Calculated properties

When CaInBr₃ in Pnma is calculated with DFT-r2SCAN, the formation enthalpy is -1.80 eV atom⁻¹. When CsLaPb₂O₆ in P4/mmm is calculated with rSCAN (remark: doubtful: it includes the strain energy of another functional's geometry), the formation enthalpy is -1.80 eV atom⁻¹. When Y3HfZn2Al6 in R3m is calculated with PET-OMat-S (machine-learned potential), the formation enthalpy is -0.47 eV atom⁻¹. When Pb₂SnTiO₆ in Fm3̄m is calculated with MACE-MPA-0+D3(BJ) (machine-learned potential), the formation enthalpy is -2.06 eV atom⁻¹. When ZnCd3TeSe3 in R3m is calculated with DFT-PBEsol, the formation enthalpy is -0.52 eV atom⁻¹. When Ni2BiSbAs2 in P21 is calculated with DFT-PBEsol, the formation enthalpy is -0.19 eV atom⁻¹. When C₅H₃I₂N in Fmm2 is calculated with r2SCAN+D3(BJ), the formation enthalpy is 0.03 eV atom⁻¹. We ran r2SCAN+D3(BJ) on CClP in I4mm and found that its formation enthalpy is 0.70 eV atom⁻¹. When Ru₃Co₂Si₅ in R3̄m is calculated with DFT-r2SCAN, the formation enthalpy is -0.43 eV atom⁻¹. We ran rev-vdW-DF2 on Ga₂TeSe in P3m1 (ordered, space group P3m1, 33% unlike pairs) and found that its formation enthalpy is -0.42 eV atom⁻¹. We ran DFT-PBEsol on ZnMg2S2Se in C2 and found that its formation enthalpy is -1.10 eV atom⁻¹. When Ni₂Se₃ in R3̄m is calculated with DFT-HSE06 (remark: doubtful: it includes the strain energy of another functional's geometry), the formation enthalpy is -0.20 eV atom⁻¹. We ran r2SCAN+rVV10 on Pt2Re2Se5Te3 in P3m1 (remark: doubtful: it includes the strain energy of another functional's geometry) and found that its formation enthalpy is 0.02 eV atom⁻¹. When Ir₃Se₂Te₄ in C2/m is calculated with r2SCAN+D3(BJ)-ATM+SOC (remark: doubtful: it includes the strain energy of another functional's geometry), the formation enthalpy is -0.37 eV atom⁻¹. When LaSb₂O₄Cl in P4/mmm is calculated with N12, the formation enthalpy is -2.00 eV atom⁻¹. When Ba₄Zn₆TlInSn₈ in I4̄2m is calculated with PET-OMat-S (machine-learned potential), the formation enthalpy is -0.39 eV atom⁻¹. We ran DFT-PBEsol on Zr₃NbN in Pm3̄m (remark: doubtful: two programs disagree under PBEsol) and found that its formation enthalpy is -0.75 eV atom⁻¹. When ScNb₃Co₈ in R3m is calculated with DFT-r2SCAN (remark: doubtful: a missing or small moment may come from starting with too little spin, or none), the formation enthalpy is -0.03 eV atom⁻¹. We ran DFT-PBEsol on La₂S₂HF in P6̄m2 and found that its formation enthalpy is -2.40 eV atom⁻¹. We ran DFT-r2SCAN on YHf₂Al₄ in I4/mmm and found that its formation enthalpy is -0.44 eV atom⁻¹. When Zr₃Au in P4/mmm is calculated with DFT-PBEsol, the formation enthalpy is -0.34 eV atom⁻¹. We ran DFT-r2SCAN on Mo₂Si in P3̄1m and found that its formation enthalpy is 0.28 eV atom⁻¹. We ran SevenNet-l3i5+D3(BJ) (machine-learned potential) on Nb₃TeBr₇ in P3m1 and found that its formation enthalpy is -1.06 eV atom⁻¹. When NaBiSn₂O₆ in P4/mmm is calculated with r2SCAN+rVV10, the formation enthalpy is -1.74 eV atom⁻¹. We ran vdW-DF-cx on C24H10F24N10Co2 in P-1 (remark: doubtful: it includes the strain energy of another functional's geometry) and found that its formation enthalpy is -0.84 eV atom⁻¹. We ran PBEsol+D3(BJ) on SrAu₃ in R3̄m (remark: doubtful: it includes the strain energy of another functional's geometry) and found that its formation enthalpy is -0.40 eV atom⁻¹. When In₃VO₄ in Imm2 is calculated with DFT-PBEsol, the formation enthalpy is -1.52 eV atom⁻¹. When BaMg₂P₂O₈ in P3̄ is calculated with SevenNet-0 (machine-learned potential), the formation enthalpy is -2.77 eV atom⁻¹. We ran DFT-HSE06 on Hf3Co2Pt2Si5 in Pmm2 (remark: doubtful: it includes the strain energy of another functional's geometry) and found that its formation enthalpy is -0.70 eV atom⁻¹. When Sr₃Al₂In₄ in C2/m is calculated with DFT-HSE06, the formation enthalpy is -0.41 eV atom⁻¹. When Ag₂O in Pnma is calculated with LAK (remark: doubtful: it includes the strain energy of another functional's geometry), the formation enthalpy is -0.18 eV atom⁻¹. Measurements on Ag2O (cubic, Pn-3m) find a formation enthalpy of -31 kJ/mol (298 K). We ran PET-MAD-S 1.6 (machine-learned potential) on Hg₅S₂Se₂Te in C2/m and found that its formation enthalpy is -0.10 eV atom⁻¹.